Calculated properties

a 4-atom Cu cluster on monolayer h-BN, lowest form found, unreacted with the surface | r2SCAN+rVV10 (remark: this method missed its lab check) | binding energy per atom relative to isolated adatoms (positive = bound): 1.44 eV | energy cost of splitting off one atom as an isolated adatom: 2.26 eV | formation energy per atom with respect to bulk metal: 2.12 eV | cohesive energy per atom of the adsorbed cluster, including its bonding to the surface, vs. free atoms (positive = bound): 2.02 eV | E$_{frag}$ (2 + 2 atoms, fragments adsorbed): 1.46 eV
monolayer WSe$_{2}$ with an adsorbed Zn_4 cluster, lowest form found, unreacted with the surface | PBEsol (remark: the same calculation in r2SCAN+rVV10 missed its lab check) | binding energy per atom relative to isolated adatoms (positive = bound): 0.34 eV | energy cost of splitting off one atom as an isolated adatom: 0.51 eV | formation energy per atom with respect to bulk metal: 1.11 eV | cohesive energy per atom of the adsorbed cluster, including its bonding to the surface, vs. free atoms (positive = bound): 0.48 eV | E$_{frag}$ (2 + 2 atoms, fragments adsorbed): 0.85 eV
3-atom Ag cluster on the bare GaN(10$\bar{1}$0) surface, lowest form found, unreacted with the surface | rev-vdW-DF2 (remark: the same calculation in r2SCAN+rVV10 missed its lab check) | binding energy per atom relative to isolated adatoms (positive = bound): 0.53 eV | energy cost of splitting off one atom as an isolated adatom: 0.58 eV | formation energy per atom with respect to bulk metal: 0.78 eV | cohesive energy per atom of the adsorbed cluster, including its bonding to the surface, vs. free atoms (positive = bound): 1.99 eV
Ni_2/β-Si$_{3}$N$_{4}$(0001) (bare surface), lowest form found, unreacted with the surface | PBEsol (remark: the same calculation in r2SCAN+rVV10 missed its lab check; the surface is metastable, as it has a lower form) | binding energy per atom relative to isolated adatoms (positive = bound): -0.04 eV | energy cost of splitting off one atom as an isolated adatom: -0.08 eV | formation energy per atom with respect to bulk metal: 0.38 eV | cohesive energy per atom of the adsorbed cluster, including its bonding to the surface, vs. free atoms (positive = bound): 5.08 eV